Simulation summary

[the static χ⁽²⁾, static, by perturbation theory] Rb2SiO3 (rubidium metasilicate) (#63): static d for like polarisations in the best direction = 0.00 pm/V, powder's static d = 0.00 pm/V
[r2SCAN, static, by perturbation theory] Hg2GeF6 (R3m): static d for like polarisations in the best direction = 9.70 pm/V, powder's static d = 4.27 pm/V
[r2SCAN, static, by perturbation theory] RbOH (rubidium hydroxide) (#36): static d for like polarisations in the best direction = 1.07 pm/V, powder's static d = 0.68 pm/V